Simulation summary

[DFT-r2SCAN] Ag4Cu (Pmmm), (110) surface, 4.5 Å film (remark: doubtful): density of states within about 0.2 eV of the Fermi level = 0.351 states/eV per atom
[HSE03] MgZnSiO4 (Cm): calculated band gap = 3.91 eV
[WC] Au₃GaSn (P2₁/m): density of states within about 0.2 eV of the Fermi level = 0.339 states/eV per atom
[BEEF-vdW] silver tricyanomethanide (Ima2), substitutional copper on the silver site (Cu_Ag), 1 in 4 (remark: doubtful: it relaxed to a cell whose proportions differ from the given one's by over 8%): calculated widest gap near the Fermi level = 2.987 eV, calculated gap between filled and empty levels = 2.987 eV
[DFT-PBEsol] TiTaNiAu (P4mm), (110)-oriented surface, 9.0 Å film: density of states within about 0.2 eV of the Fermi level = 0.834 states/eV per atom
[PBEsol+DMFT] Fe₅SbAs₃ (Imm2): largest lasting moment of a d shell in the paramagnet = 1.962 μB, largest instantaneous moment of a d shell = 2.417 μB
[DFT-r2SCAN] TiVCrMn (F-43m), (110)-oriented surface, 8.2 Å film: density of states within about 0.2 eV of the Fermi level = 1.221 states/eV per atom
[DFT-r2SCAN] KMoPO₅Cl (P4/nmm), (100)-oriented surface, 6.4 Å film: electron affinity = 3.57 eV
[DFT-PBEsol] V3Ru4Ni (I4/mmm), (100) surface, 4.2 Å film: work function = 4.84 eV
[mBEEF] Ru₂Co₃ (C2/m), (100)-oriented surface, 10.9 Å film: work function = 4.80 eV
[DFT-HSE06] W₄Mo (I4/m), (100)-oriented surface, 10.6 Å film: work function = 4.23 eV
[MACE-MPA-0 (machine-learned potential)] ScHf₃Ir₁₂ (P4/mmm), neutral iridium vacancy defect (Vac_Ir) (site 3 of 5), 32-atom cell, from the pure elements: formation energy = 2.56 eV
[r2SCAN+SOC] Sc₅HfZn₆ (Cmmm), (010)-oriented surface, 7.0 Å film: density of states within about 0.2 eV of the Fermi level = 0.913 states/eV per atom
[DFT-HSE06] D019 WCo₃ (P6₃/mmc), substitutional vanadium on the cobalt site, 1 in 18: density of states within about 0.4 eV of the Fermi level = 0.366 states/eV per atom, spin polarisation near the Fermi level = 31.59 %, largest spin moment on one atom = 1.470 μB
[DFT-PBEsol] MnFe₄Ni₂Ga (Amm2) (remark: doubtful): mean distance from Ni to its 12 nearest neighbours = 2.496 Å
[vdW-DF2] Na2CS3 (C2/c), Zn substituting for Na, 1 in 12 (remark: doubtful: it includes the strain energy of another functional's geometry): substitution energy = 2.21 eV
[DFT-HSE06] MnNiS₄, freestanding sheet: largest spin moment on one atom = 3.336 μB
[DFT-PBEsol] sodium peroxide (P-6m2): lattice constant a = 3.685 Å, lattice constant c = 4.350 Å, density = 2.531 g/cm³, mean distance to the nearest neighbour = 1.976 Å, mean distance from Na to its 6 nearest neighbours = 2.406 Å; vs lab value: NaO (hexagonal, P-62m): density = 2.6 g/cm³
[DFT-HSE06] ZrTiC₂ (R-3m), (11-20)-oriented surface, 4.8 Å film (remark: doubtful: it includes the strain energy of another functional's geometry): surface energy = 3.77 J/m2
[LDA (VWN)] ScZrNi₄Al₂ (P-6m2): density of states within about 0.4 eV of the Fermi level = 0.660 states/eV per atom
[DFT (LDA)] RuOsTe₄ (P2/m): hole mass (harmonic mean over directions) = 0.424 m_e
[SevenNet-l3i5 (machine-learned potential)] Nb₅Ge (Cmmm), (010)-oriented surface, 13.5 Å film: surface energy = 2.16 J/m2
[DFT-PBEsol] TaNbWMo, (110) film, about 9 Å thick, with Ru for the outermost Mo: mean distance to the nearest neighbour = 2.666 Å, height between the outermost atoms = 6.660 Å, distance from a replaced site to the nearest atom of the rest of the film = 2.606 Å
[r2SCAN+D3(BJ)] V₃Ta₂NbC₆ (P4mm), neutral vanadium vacancy defect (Va_V) (site 3 of 3), 48-atom cell, from the pure elements: formation energy = 4.61 eV
[PET-OMat-S (machine-learned potential)] BaMg2Te2S (Imm2): volume = 30.2 Å³/atom
[r2SCAN+rVV10] BaReF₆ (R-3m), (11-20)-oriented surface, 3.7 Å film: largest spin moment on one atom = 1.764 μB
[DFT-HSE06] Al₄NP₂As (Cm), neutral phosphorus vacancy defect (Vac_P) (site 2 of 2), 32-atom cell: calculated widest gap near the Fermi level = 0.527 eV, calculated gap between filled and empty levels = 0.254 eV, net spin moment of the cell = 1 μB, largest spin moment on one atom = 0.121 μB
[DFT-PBEsol] SrMg₃La₂ (P4/mmm), (110)-oriented surface, 5.6 Å film: calculated band gap = 0.00 eV
[DFT-PBEsol] Nb2MoRu9 (P4/mmm): density of states within about 0.4 eV of the Fermi level = 1.051 states/eV per atom
[DFT-HSE06] La₂BiO₂ (I4/mmm), substitutional yttrium on the bismuth site (Y_Bi), 1 in 5: density of states within about 0.4 eV of the Fermi level = 0.142 states/eV per atom
[PET-OMat-S (machine-learned potential)] CoAgAl₂ (Fm-3m): longitudinal speed of sound in a polycrystal = 5.267 km/s, transverse speed of sound in a polycrystal = 2.460 km/s, elastic Debye temperature = 342.4 K
[PET-OMAD-S (machine-learned potential)] BaScZn₂ (P4/mmm), (110)-oriented surface, 7.5 Å film: surface energy = 0.55 J/m2